Task: estimate the HSE result for the V_N + 2H defect close to the interface of SiO2 on the polar faces of GaN (1.3 Å into the GaN from its (0001) gallium-face interface with SiO2 (interface 1)) (remark: one site in one model; the defect moves or rebonds away from this site; includes a wider rearrangement of the stack; not checked against measurements).
Answer: binding energy (positive if bound) relative to 2 separate atoms of interstitial H 4.8 Å into the GaN (Fermi level at the CBM of GaN) 3.83 eV